Simulation summary

* ZnInGaO4 (R3m), Hf replacing Ga, ordered model, charge +1, no free-carrier scattering, 1e20 defects/cm³: PBEsol (partly with r2SCAN force constants) + T-matrix and Boltzmann transport (remark: the same calculation in r2SCAN missed its lab check on dopants that give free carriers; the defect's scattering is probably a little low; the real, disordered material conducts heat much less well) lattice contribution to the thermal conductivity in the c direction at room temperature 14.9 W/m·K
* 3C-SiC (F-43m), S on C's site, charge +1, 1 unpaired electron, no free-carrier scattering, 1e20 defects/cm³: PBEsol (partly with r2SCAN force constants) + T-matrix and Boltzmann transport (remark: the same calculation in r2SCAN missed its lab check on dopants that give free carriers; the defect's scattering is probably a little low; leaves out scattering by the defect's spin or reorientation; may not be converged in the phonon mesh) κL (300 K, defect IFC perturbation only) 325 W/m·K
* C (Fd-3m), interstitial F, charge -1, no free-carrier scattering, 1e20 defects/cm³: HSE06 (partly with r2SCAN force constants) + T-matrix and Boltzmann transport (remark: the same calculation in r2SCAN missed its lab check on dopants that give free carriers; may not be converged in the phonon mesh; from a small supercell, whose images affect the defect strongly; rough, as an atom is too loosely held to be harmonic) phonon thermal conductivity at room temperature including only the defect's force-constant perturbation and not its mass 722 W/m·K
* bixbyite In2O3 (Ia-3), interstitial C, charge +4, no free-carrier scattering, 1e20 defects/cm³: HSE06 (partly with r2SCAN force constants) + T-matrix and Boltzmann transport (remark: the same calculation in r2SCAN missed its lab check on dopants that give free carriers; the defect's scattering is probably a little low) κL (300 K, boundary MFP 20 nm) 2.87 W/m·K, κL (300 K, boundary MFP 100 nm) 4.07 W/m·K, κL (300 K, boundary MFP 1000 nm) 6.31 W/m·K